Computed values

Compound	Space group	Case	Theory	Remark	Result
SnZn2SiAs4	I-4	carbon substituting for arsenic (C_As)	HSE	-	transition level above valence band (0/-1) 0.02 eV; transition level below conduction band (0/-1) 1.34 eV
delafossite LaCuO2	R-3m	F on O's site	r2SCAN with HSE06 band edges	-	transition level above valence band (+1/0) 2.76 eV; transition level below conduction band (+1/0) 1.11 eV; transition level above valence band (0/-1) 2.76 eV; transition level below conduction band (0/-1) 1.11 eV
B-niobium(V) oxide	-	missing oxygen atom (v_O), site 8f at 0.11 0.45 0.97	HSE	further charges may be stable	transition level above valence band (+2/+1) 3.46 eV; transition level below conduction band (+2/+1) 0.63 eV
reidite (zirconium orthosilicate)	-	silicon on the zirconium site (Si_Zr)	r2SCAN with HSE06 band edges	-	transition level above valence band (-1/-2) 4.95 eV; transition level below conduction band (-1/-2) 1.03 eV
zinc-blende ZnSe	-	vacancy-vacancy pair (v_Zn–v_Zn)	HSE	v_Zn–v_Zn(0) can rearrange into a lower defect; the host may rearrange around v_Zn–v_Zn(0); v_Zn–v_Zn can rearrange into a lower defect	transition level above valence band (0/-2) 0.95 eV; transition level below conduction band (0/-2) 1.47 eV
RuFeTiSi	F-43m	hydrogen interstitial (H_i)	r2SCAN with HSE06 band edges	-	transition level above valence band (+1/0) 1.37 eV; transition level below conduction band (+1/0) 0.00 eV
GeTe2O6	P21/c	interstitial germanium (Ge_i)	DD-RSH-CAM	further charges may be stable	transition level above valence band (+4/+2) 1.66 eV; transition level below conduction band (+4/+2) 5.16 eV; transition level above valence band (+2/+1) 3.46 eV; transition level below conduction band (+2/+1) 3.36 eV; transition level above valence band (+1/0) 3.69 eV; transition level below conduction band (+1/0) 3.14 eV
chalcopyrite MgSiAs2	I-42d	As vacancy	r2SCAN with HSE06 band edges	-	transition level above valence band (+3/+2) 0.04 eV; transition level below conduction band (+3/+2) 1.77 eV; transition level above valence band (+2/+1) 0.08 eV; transition level below conduction band (+2/+1) 1.73 eV; transition level above valence band (+1/0) 0.68 eV; transition level below conduction band (+1/0) 1.12 eV